{"formula": "Ga2PAs", "sg": "Pmn21", "case": "-2% (001) biaxial strain", "xc": "GGA-PBEsol", "harmonic average of the effective mass of holes over crystal directions [mₑ]": 0.154, "strain-induced change in total energy [meV/atom]": 7.147, "average in-plane stress (tensile positive) [GPa]": -2.744}
{"formula": "NaSbBr4", "case": "two-dimensional crystal", "xc": "GGA-PBEsol", "remark": "doubtful", "harmonic average of the effective mass of holes over crystal directions [mₑ]": 2.012}
{"formula": "rhombohedral Al4C3", "case": "+1.5% (0001) biaxial strain", "xc": "GGA-PBE", "harmonic average of the effective mass of holes over crystal directions [mₑ]": 0.695, "strain-induced change in total energy [meV/atom]": 6.535, "average in-plane stress (tensile positive) [GPa]": 5.851}
{"formula": "NaInO2", "sg": "R-3m", "xc": "GGA-PBE", "remark": "doubtful", "harmonic average of the effective mass of holes over crystal directions [mₑ]": 1.504}
{"formula": "LaYAl2O6", "sg": "Imm2", "xc": "r²SCAN", "remark": "doubtful", "harmonic average of the effective mass of holes over crystal directions [mₑ]": 1.049}
{"formula": "AuBS2", "sg": "P3m1", "xc": "r²SCAN", "harmonic average of the effective mass of holes over crystal directions [mₑ]": 0.735}
{"formula": "SrPbTi2O6", "sg": "P4mm", "xc": "revPBE", "harmonic average of the effective mass of holes over crystal directions [mₑ]": 0.521}
{"formula": "SrMgFeH6", "sg": "F-43m", "xc": "WC", "remark": "doubtful", "harmonic average of the effective mass of holes over crystal directions [mₑ]": 7.464}